| compound | case | method | remark | net QTAIM charge on the adsorbate [e] | work function shift upon adsorption [eV] | maximum harmonic vibrational wavenumber of the adsorbate [1/cm] |
|---|---|---|---|---|---|---|
| OH adsorbed on Mo(110) precovered with 5.3 Cl per nm² | 1.12 nm² cell | rev-vdW-DF2 | - | -0.60 | -0.16 | 3591 |
| NH-precovered Ru(0001) (5.9 NH per nm²) with adsorbed NH₂ | periodic surface cell of 1.02 square nanometres | rev-vdW-DF2 | the layer rearranges into a lower form than its reference | -0.34 | -0.32 | 3406 |